Computed values

Q: What does DFT-PBEsol give for Pt10Tl2AsP [Pmmm]?
A: The lattice parameter along the a axis is 3.988 Å, the lattice parameter b is 7.111 Å, the unit-cell edge length c is 7.977 Å, the D_calc is 18.10 g/cc, the average nearest-neighbor distance ⟨dNN⟩ is 2.551 Å and the average nearest-neighbor distance around Tl (CN = 12) is 2.876 Å.

Q: What does DFT-PBE give for Cd(Al) (site 7 of 7) in Al₁₃Os₄ [P1̄] (1/26 substitution)?
A: The lattice parameter along the a axis is 4.266 Å, the lattice parameter b is 7.927 Å, the unit-cell edge length c is 9.083 Å, the mean dopant–neighbour distance over the 12 closest atoms is 2.816 Å and the change in average atomic volume is 1.289 %.

Task: estimate the DFT-r2SCAN result for In substituting for Pb in PbSn2SSe2 [P3m1] (1 in 4).
Answer: lattice parameter along the a axis 4.205 Å, unit-cell edge length c 10.55 Å, mean dopant–neighbour distance over the 6 closest atoms 3.024 Å and change in average atomic volume -1.624 %

Q: What does PBE+D3(BJ) give for SnSSe [C2/m]?
A: The lattice parameter along the a axis is 13.48 Å, the lattice parameter b is 3.757 Å, the unit-cell edge length c is 6.489 Å and the angle between the a and c axes of the conventional cell is 117.9 deg.

Q: What does DFT-r2SCAN give for In(Zn) in ordered Cd₀.₅Zn₀.₅Se₀.₅Te₀.₅ [R3m] (1/7 substitution)?
A: The lattice parameter along the a axis is 4.363 Å, the unit-cell edge length c is 21.46 Å, the mean dopant–neighbour distance over the 4 closest atoms is 2.841 Å and the change in average atomic volume is 2.778 %.

Task: estimate the DFT-PBEsol result for Bi(Ge) in ordered Si₁.₅Ge₀.₅C [P3m1] (1/4 substitution).
Answer: lattice parameter along the a axis 3.307 Å, unit-cell edge length c 8.979 Å, mean dopant–neighbour distance over the 3 closest atoms 2.324 Å and change in average atomic volume 2.782 %

Task: estimate the DFT-PBEsol result for Ga(Si) (4-fold site) in Si₂CGe [P3m1] (1/18 substitution).
Answer: lattice parameter along the a axis 3.382 Å, unit-cell edge length c 6.051 Å and change in average atomic volume -0.634 %

Q: What does DFT-r2SCAN give for Sn(Al) (site 1 of 3) in Al₃NPAs [Imm2] (1/15 substitution)?
A: The lattice parameter along the a axis is 3.670 Å, the lattice parameter b is 3.681 Å, the unit-cell edge length c is 15.44 Å, the mean dopant–neighbour distance over the 4 closest atoms is 2.499 Å and the change in average atomic volume is 1.839 %.

Q: What does DFT-PBEsol give for Te substituting for P in In2AsP [P-4m2] (1 in 8)?
A: The lattice parameter along the a axis is 4.274 Å, the unit-cell edge length c is 6.041 Å, the mean dopant–neighbour distance over the 4 closest atoms is 2.883 Å and the change in average atomic volume is 3.201 %.

Task: estimate the rev-vdW-DF2 result for Al(Mo) (site 2 of 2) in ordered W₀.₂₅Mo₀.₇₅Te₂ [P6̄m2] (1/9 substitution).
Answer: lattice parameter along the a axis 3.549 Å, unit-cell edge length c 28.20 Å, mean dopant–neighbour distance over the 6 closest atoms 2.806 Å and change in average atomic volume 0.883 %

Task: estimate the DFT-PBE result for AgCu₂Al₂ [R3m].
Answer: lattice parameter along the a axis 2.828 Å and unit-cell edge length c 31.84 Å

Task: estimate the DFT (LDA) result for alumina [R3̄].
Answer: lattice parameter along the a axis 4.783 Å and unit-cell edge length c 13.31 Å

Q: What does DFT-PBEsol give for Al5GaN6 [P31m]?
A: The lattice parameter along the a axis is 5.409 Å, the unit-cell edge length c is 5.025 Å, the D_calc is 3.764 g/cc, the average nearest-neighbor distance ⟨dNN⟩ is 1.895 Å and the average nearest-neighbor distance around Al (CN = 4) is 1.895 Å.

Q: What does DFT-PBE give for ordered Ta₀.₂₅Nb₀.₇₅ [Fm3̄m]?
A: The lattice parameter along the a axis is 6.621 Å, the D_calc is 10.52 g/cc, the average nearest-neighbor distance ⟨dNN⟩ is 2.867 Å and the closest atom–atom distance is 2.867 Å.

Q: What does DFT-r2SCAN give for B₄N₃P [Cm]?
A: The lattice parameter along the a axis is 9.090 Å, the lattice parameter b is 2.727 Å and the unit-cell edge length c is 4.780 Å.

Task: estimate the PBE+D3(BJ) result for NbWS2Se2 [Pm].
Answer: lattice parameter along the a axis 5.679 Å, lattice parameter b 3.282 Å, unit-cell edge length c 12.42 Å and angle between the a and c axes of the conventional cell 90.00 deg